DFT results

| crystal | space group | system | method | remark | result |
|---|---|---|---|---|---|
| triclinic ordered Hf₀.₅Zr₀.₅O₂ | P1̄ | Ti interstitial defect, chemically ordered alloy | G0W0@r2SCAN + r2SCAN relaxation energies | a lower state may be missing; less sure for a partly filled d or f shell; the host's gap may be too narrow; not converged with the cell's size; not checked against measurements | transition level above valence band (+3/+2) 3.19 eV; transition level above valence band (+2/+1) 4.13 eV |
| interstitial metal atom, Ga, in organosilicate low-k dielectric (SiCOH) with [CH3]/[Si] = 2/3 | - | averaged over cells with only the lowest-energy site of each counted | r2SCAN | not checked against measurements; the glass is a bond-switching model; inside a band | transition level above valence band (+2/+1) -0.31 eV |
| substrate-free 1L 2H-WS₂ with one Si adatom | - | - | dielectric-dependent range-separated hybrid r2SCAN | such values missed their lab check | transition level above valence band (0/-1) 2.95 eV; transition level below conduction band (0/-1) -0.03 eV; transition level relative to the vacuum level (0/-1) -3.48 eV |
| α-gallium(III) nitride | - | Na-on-Ga substitution, M_tot = 2 μ_B at q = 0, M_tot = 1 μ_B at q = -1 | DD-r2SCAN | - | transition level above valence band (0/-1) 1.14 eV; transition level below conduction band (0/-1) 2.55 eV |
| amorphous SiO₂ with one added Cd atom | - | averaged over cells with only the lowest-energy site of each counted | HSE06 on r2SCAN geometries | not checked against measurements; a learned potential made the glass | transition level above valence band (+2/+1) 2.73 eV; transition level above valence band (+1/0) 3.17 eV |
| an adatom of Sb on free-standing monolayer 2H-MoSe2 | - | - | dielectric-dependent range-separated hybrid r2SCAN | such values missed their lab check | transition level above valence band (+1/0) 0.72 eV; transition level below conduction band (+1/0) 1.72 eV; transition level relative to the vacuum level (+1/0) -5.27 eV; transition level above valence band (0/-1) 2.28 eV; transition level below conduction band (0/-1) 0.16 eV; transition level relative to the vacuum level (0/-1) -3.71 eV |
| rutile TiO2 | P42/mnm | interstitial Pd | DD-RSH-CAM | a lower state may be missing; less sure for a partly filled d or f shell; this method missed its lab check | transition level above valence band (+1/0) 3.46 eV; transition level below conduction band (+1/0) 0.62 eV |
| diamond cubic elemental silicon | - | N–vacancy pair, M_tot = 0 μ_B at q = +1, M_tot = 1 μ_B at q = 0 | HSE06 | - | transition level above valence band (+1/0) 0.20 eV; transition level below conduction band (+1/0) 0.94 eV |
| monoclinic HfO2 | P21/c | Ag on Hf's site, net spin 1 μB at charge +2 and 0 μB at charge +1, in a metastable form at charge +1 | DD-r2SCAN | the host itself traps this carrier about as well | transition level above valence band (+2/+1) 0.72 eV; transition level below conduction band (+2/+1) 5.86 eV |
| low quartz (silicon dioxide) | - | Cu-on-Si substitution, M_tot = 2 μ_B at q = -1, M_tot = 1 μ_B at q = -2 | DD-r2SCAN | - | transition level above valence band (-1/-2) 5.81 eV; transition level below conduction band (-1/-2) 4.77 eV |
| Se vacancy in free-standing puckered monolayer GeSe | - | - | dielectric-dependent range-separated hybrid r2SCAN | such values missed their lab check | transition level above valence band (+1/0) 0.50 eV; transition level below conduction band (+1/0) 2.16 eV; transition level relative to the vacuum level (+1/0) -5.02 eV; transition level above valence band (0/-1) 1.54 eV; transition level below conduction band (0/-1) 1.12 eV; transition level relative to the vacuum level (0/-1) -3.98 eV |
| beta-trisilicon tetranitride | - | Ti-on-Si substitution, charge-state-specific ground-state geometry | r2SCAN | not checked against measurements | transition level above valence band (-1/-2) 4.74 eV; pressure coefficient of the transition level's height above the valence band (-1/-2) 12 meV/GPa; pressure coefficient of the transition level's depth below the conduction band (-1/-2) 2 meV/GPa |
| 2H-tungsten(IV) selenide | P6₃/mmc | Si interstitial defect | DD-RSH-CAM | a lower state may be missing; this method missed its lab check | transition level above valence band (+2/0) 0.77 eV; transition level below conduction band (+2/0) 0.74 eV |
| N_Si point defect in suspended monolayer MoSi₂N₄ | - | - | HSE06 | the carrier is lower when delocalised; such values missed their lab check | transition level above valence band (+1/0) -0.32 eV; transition level below conduction band (+1/0) 2.60 eV; transition level relative to the vacuum level (+1/0) -6.11 eV |
| Ge on Sn's site beside a vacancy of S in free-standing monolayer 1T-SnS2 | - | - | r2SCAN+rVV10+SOC | such values missed their lab check | transition level above valence band (0/-1) 2.19 eV; transition level below conduction band (0/-1) -0.23 eV; transition level relative to the vacuum level (0/-1) -4.92 eV; transition level above valence band (-1/-2) 2.60 eV; transition level below conduction band (-1/-2) -0.65 eV; transition level relative to the vacuum level (-1/-2) -4.51 eV |
| an adatom of Hf on free-standing monolayer h-BN | - | - | r2SCAN+rVV10+SOC | such values missed their lab check | transition level above valence band (+2/+1) -1.58 eV; transition level relative to the vacuum level (+2/+1) -7.62 eV; transition level above valence band (+1/0) 1.70 eV; transition level relative to the vacuum level (+1/0) -4.34 eV; transition level above valence band (0/-1) 4.70 eV; transition level relative to the vacuum level (0/-1) -1.34 eV |
| 4H-carborundum | - | pair made of a P-on-Si substitution and a C vacancy defect, charge-state-specific ground-state geometry | r2SCAN | its two charges lie on unlike sites or axes; not checked against measurements | transition level above valence band (0/-1) 2.12 eV; pressure coefficient of the transition level's height above the valence band (0/-1) 0 meV/GPa; pressure coefficient of the transition level's depth below the conduction band (0/-1) 2 meV/GPa |
| substrate-free 1L 2H-MoTe₂ with one Ni adatom | - | - | r2SCAN+rVV10 | the same atoms are lower as another defect; such values missed their lab check | transition level above valence band (+1/0) -0.22 eV; transition level below conduction band (+1/0) 1.39 eV; transition level relative to the vacuum level (+1/0) -5.29 eV |
| wurtzite aluminium nitride | - | pair made of a B-on-Al substitution and an O-on-N substitution, charge-state-specific ground-state geometry | DD-r2SCAN | not checked against measurements | transition level above valence band (0/-1) 5.75 eV; pressure coefficient of the transition level's height above the valence band (0/-1) 16 meV/GPa; pressure coefficient of the transition level's depth below the conduction band (0/-1) 28 meV/GPa |
| C | Fd-3m | H on C's site | G0W0@r2SCAN + r2SCAN relaxation energies | the host's gap may be too narrow; not converged with the cell's size; not checked against measurements | transition level above valence band (+1/0) 1.22 eV |
| monoclinic indium gallium zinc oxide | P2/m | N interstitial defect, ordered cation arrangement, net magnetization 1 μB (q = +2), 2 μB (q = +1), local-minimum rather than ground-state structure for q = +2 | HSE06 | one charge is never the lowest (negative U) | transition level above valence band (+2/+1) 0.73 eV; transition level below conduction band (+2/+1) 2.29 eV |
| zinc-blende InP | F-43m | Ga on P's site, net spin 2 μB at charge +2 and 3 μB at charge +1 | DD-r2SCAN | one charge is never the lowest (negative U); the same atoms are lower as another defect; the spin is unsure | transition level above valence band (+2/+1) 0.00 eV; transition level below conduction band (+2/+1) 1.47 eV |
| wurtzite CdS | P63mc | interstitial Cl | G0W0@r2SCAN + r2SCAN+rVV10 relaxation energies | a lower state may be missing; not converged with the cell's size; not checked against measurements | transition level above valence band (+1/-1) 1.18 eV |
| adatom of Ti on free-standing pentagonal monolayer PdSe₂ | - | - | r2SCAN+rVV10 | such values missed their lab check | transition level above valence band (+1/0) 0.08 eV; transition level below conduction band (+1/0) 1.53 eV; transition level relative to the vacuum level (+1/0) -5.53 eV; transition level above valence band (0/-1) 1.30 eV; transition level below conduction band (0/-1) 0.31 eV; transition level relative to the vacuum level (0/-1) -4.32 eV |